Computed values

| Compound | Space group | Case | Functional | Remark | Result | measured |
|---|---|---|---|---|---|---|
| magnesium oxide (100)/indium arsenide (100), fit 3 | - | - | r2SCAN+rVV10 | - | interface separation energy 0.667 J/m^2; closest atomic contact across the interface 2.27 angstrom; interface dipole (ID) -1.35 eV | - |
| lithium iodide (100)/BaAgSb (10-10) | - | - | r2SCAN+rVV10 | - | interface separation energy 0.323 J/m^2; closest atomic contact across the interface 2.83 angstrom; interface dipole (ID) -0.300 eV | - |
| titanium digermanide (010)/strontium sulfide (100) | - | - | r2SCAN+rVV10 | - | closest atomic contact across the interface 2.57 angstrom; interface dipole (ID) 1.90 eV | - |
| SrLa4AcGa5HfO18 | P1 | spin-paired calculation | r2SCAN meta-GGA | - | ρ 7.64 g/cm^3; atomization energy per atom 6.16 eV per atom | - |
| Hf6NiAlSb | P-6 | - | r2SCAN meta-GGA | - | ρ 11.80 g/cm^3; atomization energy per atom 5.90 eV per atom; density of states at the Fermi energy 0.599 per eV per atom | - |
| magnesium iodide (0001)/RbNdS2 (0001) | - | - | r2SCAN+rVV10 | - | interface separation energy 0.148 J/m^2; closest atomic contact across the interface 3.90 angstrom; interface dipole (ID) 0.464 eV | - |
| copper (100)/zinc antimonate (100), fit 2 | - | - | r2SCAN+rVV10 | this method failed a lab check: work of separation | interface separation energy 1.76 J/m^2 | - |
| monolayer PdSe2 on 1T-TaSe2 | - | - | r2SCAN+rVV10 with HSE06 band edges | this method failed a lab check: a barrier's change between two contacts, against spectra | n-type SBH 1.23 eV; p-type SBH 1.02 eV | - |
| P-62m Pd2Si(0001) on P63mc ZnO(0001)A | - | - | r2SCAN+rVV10 | this method failed a lab check: work of separation | interface separation energy 2.20 J/m^2 | - |
| titanium aluminide (001)/tetragonal germanium dioxide (110) contact, fit 4 | - | - | r2SCAN+rVV10 with HSE06 band edges | this method failed a lab check: a barrier's change between two metals on one substrate | n-type SBH -0.0793 eV; p-type SBH 3.83 eV | - |
| hexagonal silicon nitride (10-10)/SrGeTeO6 (11-22) | - | - | r2SCAN+rVV10 | - | interface separation energy 2.53 J/m^2; closest atomic contact across the interface 1.65 angstrom; interface dipole (ID) 2.27 eV | - |
| NbSi2 on CdSe(000-1) | - | - | r2SCAN with HSE06 band edges | this method failed a lab check: a barrier's change between two contacts on one III–V crystal; this method failed a lab check: a barrier's change between two nitrides or other such compounds on Si or Ge | n-type SBH -0.0667 eV; p-type SBH 1.48 eV | - |
| olivine-type beryllium aluminate | - | - | r2SCAN meta-GGA | - | shear modulus G 163 GPa; E 398 GPa | shear modulus 160 GPa (chrysoberyl, single crystal, 298 K, isotropic average), Young's modulus 451 GPa (alexandrite) |
| gold deposited on cadmium telluride (001) | - | - | r2SCAN meta-GGA | - | energy per unit interface area 0.688 J/m^2 | - |
| aluminum phosphide (110)/potassium selenide (110) | - | - | r2SCAN+rVV10 | - | interface separation energy 0.756 J/m^2; closest atomic contact across the interface 2.43 angstrom; interface dipole (ID) 2.57 eV | - |
| R3c LiTaO3(11-20) on Pm-3m LaAlO3(110) | - | - | r2SCAN+rVV10 with HSE06 band edges | - | Ev(LiTaO3) - Ev(LaAlO3) -0.468 eV; Ec(LiTaO3) - Ec(LaAlO3) -0.0933 eV | - |
| junction between Ga0.5625In0.4375As and Ga0.4375Al0.5625As (substrate: GaAs(001)) | - | - | HSE06 + spin-orbit coupling | - | Ec(Al0.5625Ga0.4375As) - Ec(In0.4375Ga0.5625As) 0.686 eV; Ev(In0.4375Ga0.5625As) - Ev(Al0.5625Ga0.4375As) 0.486 eV; computed band gap of Ga0.5625In0.4375As 0.784 eV; computed band gap of Ga0.4375Al0.5625As 1.96 eV | - |
| titanium deposited on aluminum arsenide (001) | - | - | r2SCAN meta-GGA | - | energy per unit interface area -0.239 J/m^2 | - |
| tungsten carbide (10-11)/Ta2GaC (0001) | - | - | r2SCAN+rVV10 | - | interface separation energy 5.66 J/m^2; closest atomic contact across the interface 2.33 angstrom; Φ(WC) − Φ(Ta2GaC) -0.839 eV | - |
| Yb3Si5 (10-10)/cadmium bromide (0001) [4H polytype] contact | - | - | r2SCAN+rVV10 with HSE06 band edges | this method failed a lab check: a barrier's change between two metals on one substrate | n-type SBH 0.0454 eV; p-type SBH 3.84 eV | - |
| lead iodide (0001) [4H polytype] on top of cadmium telluride (111)A, fit 2 | - | - | r2SCAN+rVV10 with HSE06 band edges | - | Ev(PbI2) - Ev(CdTe) -1.81 eV; Ec(PbI2) - Ec(CdTe) -0.905 eV | - |
| magnesium oxide (100)/lanthanum fluoride selenide (10-10) | - | - | r2SCAN+rVV10 | - | interface separation energy 0.533 J/m^2; closest atomic contact across the interface 1.97 angstrom; interface dipole (ID) -0.497 eV | - |
| Ti4Mn2O | Fd-3m | - | r2SCAN meta-GGA | - | computed energy band gap 0.00 eV | - |
| hexagonal molybdenum ditelluride (0001) on top of Ge2As2Te5 (0001) | - | - | r2SCAN+rVV10 with HSE06 band edges | - | Ev(MoTe2) - Ev(Ge2As2Te5) -0.436 eV; Ec(MoTe2) - Ec(Ge2As2Te5) 0.321 eV | - |